{"formula": "Nb2RuAl3", "sg": "P63/mmc", "xc": "r²SCAN", "shear modulus [GPa]": 99.0, "Young's modulus [GPa]": 251, "Poisson ratio": 0.27, "density [g/cm³]": 6.59, "hydrostatic bulk modulus [GPa]": 179, "universal anisotropy index": 0.10}
{"formula": "Lu2MgWO6", "sg": "No. 1", "xc": "HSE", "sizes of the largest moments within atomic spheres (W) [μB]": 0.85}
{"formula": "Y3MoC3", "sg": "Cmcm", "xc": "r²SCAN", "states at the Fermi level per eV per atom of its element (Y 4d)": 0.51, "states at the Fermi level per eV per atom of its element (Mo 4d)": 0.38, "states at the Fermi level per eV per atom of its element (C 2p)": 0.087}
{"formula": "Hf3CuAu2Zn3", "sg": "No. 189", "xc": "r²SCAN", "quadrupole coupling size (Cu) [MHz]": 14.6, "highest NQR line (Cu) [MHz]": 7.30, "field gradient Vzz (Zn) [×10²¹ V/m²]": -2.14, "field gradient's asymmetry (Zn)": 0.24, "quadrupole coupling size (Zn) [MHz]": 6.32, "highest NQR line (Zn) [MHz]": 1.88}
{"formula": "BaGeV2O8", "sg": "P-3", "xc": "r²SCAN", "field gradient Vzz (Ba) [×10²¹ V/m²]": -7.72, "field gradient's asymmetry (Ba)": 0.00, "quadrupole coupling size (Ba) [MHz]": 44.1, "highest NQR line (Ba) [MHz]": 22.0, "field gradient Vzz (Ge) [×10²¹ V/m²]": -0.99, "field gradient's asymmetry (Ge)": 0.00}
{"formula": "Rb2NaAl3F12", "sg": "No. 166", "xc": "r²SCAN", "electron mass (in the ab plane) [m_e]": 0.54, "electron mass (along c) [m_e]": 0.56}
{"formula": "LuCoSn", "sg": "No. 62", "xc": "r²SCAN", "shear modulus [GPa]": 51.9, "Young's modulus [GPa]": 128, "Poisson ratio": 0.24, "density [g/cm³]": 9.84, "hydrostatic bulk modulus [GPa]": 80.1, "universal anisotropy index": 0.12}
{"formula": "La2Ir2Ga", "sg": "C2/c", "xc": "r²SCAN", "quadrupole coupling size (Ga) [MHz]": 21.7, "highest NQR line (Ga) [MHz]": 10.9}